Computed values

- tetragonal AgCdPS<sub>4</sub> (I-4, no. 82): SevenNet-0 (machine-learned potential) formation energy -0.34 eV per atom
- fcc argon (Fm-3m, no. 225), at 2 GPa: HSE06+D3 volume 30.8 Å³ per atom